Simulation summary

With PET-MAD-S 1.6 (machine-learned potential), we obtain for Ga2AlBN4 (Cm) a heat of formation of -0.84 eV per atom.
With MACE-MPA-0 (machine-learned potential), we obtain for TaZr$_{4}$Ti$_{3}$Si$_{8}$ (Pm) a heat of formation of -0.80 eV per atom.
With RPBE+D3, we obtain for Sn2CO6 (C222) (remark: doubtful: it includes the strain energy of another functional's geometry) a heat of formation of -0.99 eV per atom.
With PBEsol, we obtain for Ta3WVC5 (Imm2) a heat of formation of -0.45 eV per atom.
Measurements on TiO2 (rutile, P42/mnm) find a formation enthalpy of -944 kJ/mol (298.15 K). Calculations on fluorite TiO2 (Fm-3m) with LAK yield a heat of formation of -3.14 eV per atom.
Calculations on CsRbBa$_{2}$Cl$_{6}$ (P4/mmm) with PET-OMAD-S+D3(BJ) (machine-learned potential) yield a heat of formation of -2.32 eV per atom.
Calculations on GeSi$_{5}$N$_{8}$ (I$\bar{4}$) with RPBE (remark: doubtful: it includes the strain energy of another functional's geometry) yield a heat of formation of -0.70 eV per atom.
Calculations on Nb$_{3}$V$_{2}$CN$_{4}$ (Amm2) with PET-MAD-S 1.6 (machine-learned potential) yield a heat of formation of -1.14 eV per atom.
Calculations on NbTi$_{3}$Si$_{2}$Ge$_{2}$ (Pmm2) with PBE (remark: doubtful: it includes the strain energy of another functional's geometry) yield a heat of formation of -0.42 eV per atom.
With PET-OMAD-S (machine-learned potential), we obtain for HfTa$_{4}$C$_{5}$ (R$\bar{3}$m) a heat of formation of -0.78 eV per atom.
With MACE-MPA-0 (machine-learned potential), we obtain for Mo$_{3}$Fe$_{3}$Sn$_{2}$ (R$\bar{3}$m) a heat of formation of 0.20 eV per atom.
With PBEsol, we obtain for LaBiFe$_{2}$O$_{6}$ (R3) (remark: doubtful) a heat of formation of -1.86 eV per atom.
With PET-OMAD-S (machine-learned potential), we obtain for Hg4SeTe3 (P3m1) a heat of formation of -0.14 eV per atom.
Calculations on Cs$_{4}$SnPb$_{3}$Br$_{12}$ (Im$\bar{3}$m) with LDA (remark: doubtful: it includes the strain energy of another functional's geometry) yield a heat of formation of -1.49 eV per atom.
Calculations on Sn$_{3}$Si$_{5}$Ge$_{8}$ (Cm) (Cm-ordered, unlike-pair fraction 50%) with PBE yield a heat of formation of 0.06 eV per atom.
Calculations on GeInSbS$_{4}$ (I$\bar{4}$m2) with PET-MAD-S 1.6 (machine-learned potential) yield a heat of formation of -0.33 eV per atom.